Simulation summary

Formula & Case & Theory & Bader charge of the reacting Ru atom at the transition state [e] & Bader charge of the reacting C atom at the transition state [e] & Bader charge of the reacting O atom at the transition state [e] \\
\hline
bare Ru(0001) & reaction C4H7O2* → C4H7O* + O* at a full inhibitor layer of butanoic acid (bound by nPrCOOH → C4H7O2* + ½ H2; 6.3 per nm²), 1.57 nm² cell & r2SCAN+rVV10 & 0.28 & 0.86 & -0.89 \\